Crystal & Symmetry & System & Theory & Result \\
\hline
monoclinic ordered InAl0.5Ga0.5MgO4 & Pm & - & PBE & mean separation ⟨d⟩ between gallium and its 5 closest neighbors 1.966 Å; mean separation ⟨d⟩ between aluminum and its 5 closest neighbors 1.893 Å \\
tetragonal YScN2(110) & P4/mmm & 9.5 Å slab & PBE & conduction band minimum below the vacuum level 3.01 eV \\
orthorhombic Cu2SrO3 & Cmmm & - & PBEsol & mean atomic volume 13.1 Å³/atom \\
CoAg & R-3m & (10-10) surface, 5.5 Å film & r²SCAN & magnetic moment 0.94 μB per atom \\